compound; system; method; remark; result
hydrogen interstitial defect in amorphous In-Ga-Zn oxide of metal composition In:Ga:Zn = 3:1:2; simulation cell of 168 atoms, sample ID 3; HSE06 (relaxed in HSE06) + transition-state theory with r²SCAN prefactors; "a learned potential made the glass; the activation energy is too high, to judge by measurements; corrected for the glass's own relaxation"; "activation energy of the defect's diffusivity (charge +1, 100 to 400 °C) 1.27 eV; log10 of the diffusivity's Arrhenius prefactor in cm²/s (charge +1, 100 to 400 °C) -1.8"
V_O in a-In-Ga-Zn-O (In:Ga:Zn = 2:1:1); simulation cell of 171 atoms, sample ID 1; HSE06 (relaxed in HSE06) + transition-state theory with r²SCAN prefactors; "a learned potential made the glass; not checked against measurements; corrected for the glass's own relaxation"; "activation energy of the defect's diffusivity (charge +2, 100 to 400 °C) 1.43 eV; log10 of the diffusivity's Arrhenius prefactor in cm²/s (charge +2, 100 to 400 °C) -0.5"
V_O in a-In-Ga-Zn-O (In:Ga:Zn = 3:1:1); simulation cell of 168 atoms, sample ID 8; DD-PBE0 + transition-state theory with r²SCAN prefactors; "a learned potential made the glass; not checked against measurements"; "activation energy of the defect's diffusivity (charge +2, 100 to 400 °C) 1.56 eV; log10 of the diffusivity's Arrhenius prefactor in cm²/s (charge +2, 100 to 400 °C) -2.1"
V_O in a-In-Ga-Zn-O (In:Ga:Zn = 1:1:2); simulation cell of 162 atoms, sample ID 1; HSE06 + transition-state theory with r²SCAN prefactors; "a learned potential made the glass; not checked against measurements; corrected for the glass's own relaxation"; "activation energy of the defect's diffusivity (charge +2, 100 to 400 °C) 1.16 eV; log10 of the diffusivity's Arrhenius prefactor in cm²/s (charge +2, 100 to 400 °C) -2.6"
hydrogen interstitial (H_i) in a-InGaZnO4 quenched at a rate of 3 K/ps; simulation cell of 168 atoms, sample ID 3; r²SCAN + transition-state theory; "a learned potential made the glass; the activation energy is too high, to judge by measurements"; "activation energy of the defect's diffusivity (charge +1, 100 to 400 °C) 1.03 eV; log10 of the diffusivity's Arrhenius prefactor in cm²/s (charge +1, 100 to 400 °C) -2.2"
hydrogen interstitial defect in a-Ga-Zn-O, Ga/Zn = 1/1; simulation cell of 162 atoms, sample ID 7; HISS + transition-state theory with r²SCAN prefactors; "a learned potential made the glass; the activation energy is too high, to judge by measurements"; "activation energy of the defect's diffusivity (charge +1, 100 to 400 °C) 1.36 eV; log10 of the diffusivity's Arrhenius prefactor in cm²/s (charge +1, 100 to 400 °C) -1.3"
an O vacancy in amorphous In-Zn oxide (In:Zn = 1:2); mean over samples; DD-PBE0 + transition-state theory with r²SCAN prefactors; "a learned potential made the glass; not checked against measurements"; activation energy of the defect's diffusivity (charge +2, 100 to 400 °C) 1.19 eV
oxygen vacancy (V_O) in amorphous indium zinc oxide with In:Zn = 1:5; simulation cell of 150 atoms, sample ID 6; DD-PBE0 + transition-state theory with r²SCAN prefactors; "a learned potential made the glass; not checked against measurements"; "activation energy of the defect's diffusivity (charge +2, 100 to 400 °C) 1.03 eV; log10 of the diffusivity's Arrhenius prefactor in cm²/s (charge +2, 100 to 400 °C) -2.3"
hydrogen interstitial defect in a-In-Zn-O, In/Zn = 2/1; simulation cell of 168 atoms, sample ID 8; HSE06 (relaxed in HSE06) + transition-state theory with r²SCAN prefactors; "a learned potential made the glass; the activation energy is too high, to judge by measurements; corrected for the glass's own relaxation"; "activation energy of the defect's diffusivity (charge +1, 100 to 400 °C) 1.28 eV; log10 of the diffusivity's Arrhenius prefactor in cm²/s (charge +1, 100 to 400 °C) -0.7"
hydrogen interstitial defect in amorphous In-Ga-Zn oxide of metal composition In:Ga:Zn = 4:2:3; simulation cell of 168 atoms, sample ID 3; HSE06 + transition-state theory with r²SCAN prefactors; "a learned potential made the glass; the activation energy is too high, to judge by measurements; corrected for the glass's own relaxation"; "activation energy of the defect's diffusivity (charge +1, 100 to 400 °C) 1.32 eV; log10 of the diffusivity's Arrhenius prefactor in cm²/s (charge +1, 100 to 400 °C) -0.8"
V_O in a-In-Ga-Zn-O (In:Ga:Zn = 5:1:6); sample-averaged value; r²SCAN + transition-state theory; "a learned potential made the glass; not checked against measurements"; activation energy of the defect's diffusivity (charge +2, 100 to 400 °C) 1.17 eV
hydrogen interstitial defect in amorphous In-Ga-Zn oxide of metal composition In:Ga:Zn = 1:3:2; simulation cell of 168 atoms, sample ID 1; r²SCAN + transition-state theory; "a learned potential made the glass; the activation energy is too high, to judge by measurements"; "activation energy of the defect's diffusivity (charge +1, 100 to 400 °C) 1.37 eV; log10 of the diffusivity's Arrhenius prefactor in cm²/s (charge +1, 100 to 400 °C) -1.0"
V_O in a-In-Ga-Zn-O (In:Ga:Zn = 2:1:2); simulation cell of 161 atoms, sample ID 6; HISS + transition-state theory with r²SCAN prefactors; "a learned potential made the glass; not checked against measurements; the highest saddle's energy is only estimated; corrected for the glass's own relaxation"; "activation energy of the defect's diffusivity (charge +2, 100 to 400 °C) 1.67 eV; log10 of the diffusivity's Arrhenius prefactor in cm²/s (charge +2, 100 to 400 °C) -1.7"
V_O in a-In-Ga-Zn-O (In:Ga:Zn = 1:2:1); simulation cell of 171 atoms, sample ID 4; HSE06 (relaxed in HSE06) + transition-state theory with r²SCAN prefactors; "a learned potential made the glass; not checked against measurements; corrected for the glass's own relaxation"; "activation energy of the defect's diffusivity (charge +2, 100 to 400 °C) 1.90 eV; log10 of the diffusivity's Arrhenius prefactor in cm²/s (charge +2, 100 to 400 °C) -1.5"
hydrogen interstitial defect in amorphous In-Ga-Zn oxide of metal composition In:Ga:Zn = 4:1:1; simulation cell of 174 atoms, sample ID 2; HSE06 + transition-state theory with r²SCAN prefactors; "a learned potential made the glass; the activation energy is too high, to judge by measurements"; "activation energy of the defect's diffusivity (charge +1, 100 to 400 °C) 1.21 eV; log10 of the diffusivity's Arrhenius prefactor in cm²/s (charge +1, 100 to 400 °C) -1.9"
hydrogen interstitial defect in amorphous In-Ga-Zn oxide of metal composition In:Ga:Zn = 5:1:3; simulation cell of 168 atoms, sample ID 4; HSE06 (relaxed in HSE06) + transition-state theory with r²SCAN prefactors; "a learned potential made the glass; the activation energy is too high, to judge by measurements"; "activation energy of the defect's diffusivity (charge +1, 100 to 400 °C) 1.29 eV; log10 of the diffusivity's Arrhenius prefactor in cm²/s (charge +1, 100 to 400 °C) -2.2"
an O vacancy in amorphous In-Ga-Zn oxide (In:Ga:Zn = 2:3:1); 174-atom sample no. 1; HSE06 (relaxed in HSE06) + transition-state theory with r²SCAN prefactors; "a learned potential made the glass; not checked against measurements"; "activation energy of the defect's diffusivity (charge +2, 100 to 400 °C) 1.69 eV; log10 of the diffusivity's Arrhenius prefactor in cm²/s (charge +2, 100 to 400 °C) -0.9"
oxygen vacancy (V_O) in amorphous indium gallium oxide with In:Ga = 1:1; sample-averaged value; DD-PBE0 + transition-state theory with r²SCAN prefactors; "a learned potential made the glass; not checked against measurements"; activation energy of the defect's diffusivity (charge +2, 100 to 400 °C) 1.43 eV
hydrogen interstitial defect in a-Ga-Zn-O, Ga/Zn = 1/2; simulation cell of 156 atoms, sample ID 3; r²SCAN + transition-state theory; "a learned potential made the glass; the activation energy is too high, to judge by measurements"; "activation energy of the defect's diffusivity (charge +1, 100 to 400 °C) 1.25 eV; log10 of the diffusivity's Arrhenius prefactor in cm²/s (charge +1, 100 to 400 °C) -1.0"
hydrogen interstitial defect in amorphous In-Ga-Zn oxide of metal composition In:Ga:Zn = 1:4:1; simulation cell of 174 atoms, sample ID 5; HSE06 (relaxed in HSE06) + transition-state theory with r²SCAN prefactors; "a learned potential made the glass; the activation energy is too high, to judge by measurements"; "activation energy of the defect's diffusivity (charge +1, 100 to 400 °C) 1.55 eV; log10 of the diffusivity's Arrhenius prefactor in cm²/s (charge +1, 100 to 400 °C) -0.7"
oxygen vacancy (V_O) in amorphous indium gallium oxide with In:Ga = 2:1; simulation cell of 180 atoms, sample ID 5; r²SCAN + transition-state theory; "a learned potential made the glass; not checked against measurements; corrected for the glass's own relaxation"; "activation energy of the defect's diffusivity (charge +2, 100 to 400 °C) 1.23 eV; log10 of the diffusivity's Arrhenius prefactor in cm²/s (charge +2, 100 to 400 °C) -1.6"
oxygen vacancy (V_O) in amorphous indium zinc oxide with In:Zn = 5:1; simulation cell of 174 atoms, sample ID 1; HSE06 + transition-state theory with r²SCAN prefactors; "a learned potential made the glass; not checked against measurements"; "activation energy of the defect's diffusivity (charge +2, 100 to 400 °C) 1.21 eV; log10 of the diffusivity's Arrhenius prefactor in cm²/s (charge +2, 100 to 400 °C) -1.7"
oxygen vacancy (V_O) in amorphous indium zinc oxide with In:Zn = 1:3; simulation cell of 153 atoms, sample ID 2; HSE06 (relaxed in HSE06) + transition-state theory with r²SCAN prefactors; "a learned potential made the glass; not checked against measurements"; "activation energy of the defect's diffusivity (charge +2, 100 to 400 °C) 1.50 eV; log10 of the diffusivity's Arrhenius prefactor in cm²/s (charge +2, 100 to 400 °C) -0.6"
oxygen vacancy (V_O) in amorphous indium zinc oxide with In:Zn = 1:1; simulation cell of 162 atoms, sample ID 4; HISS + transition-state theory with r²SCAN prefactors; "a learned potential made the glass; not checked against measurements; the highest saddle's energy is only estimated"; "activation energy of the defect's diffusivity (charge +2, 100 to 400 °C) 1.65 eV; log10 of the diffusivity's Arrhenius prefactor in cm²/s (charge +2, 100 to 400 °C) -1.1"